Formula; System; Functional; Remark; Initial-state part of the C 1s shift (relative to C bonded to O and 2 C in gaseous Hacac, C-O 1.25 Å, C-C 1.43 to 1.50 Å) [eV]
bare β-Ga2O3(010); "C atom (in C5H7O2; bonded to O and 2 C; one of 2 alike) of reacted acetylacetone (enol) (split into C5H7O2 (on Ga) and H (on O)), coverage 0.73 per nm²"; r2SCAN ΔSCF on r2SCAN+rVV10 geometries; "not checked against measurements; the surface is metastable, as it has a lower form; other products may be lower"; 1.79